Calculated properties

Formula & Case & Method & Remark & Local spin population from Voronoi analysis [electrons] \\
\hline
ferroelectric orthorhombic HfO$_{2}$ & silicon dopant on a hafnium site neighboring a vacant oxygen site (SiHf–VO), charge +1, spin 1/2, on the O site with 4 Hf at a mean 2.18 Å, about C1 symmetry, nucleus: O with 4 Hf at 2.12 to 2.32 Å, 4.11 Å from the atom with the most spin & r2SCAN on HSE06 geometries & the electron may be partly the host's own & 0.046 \\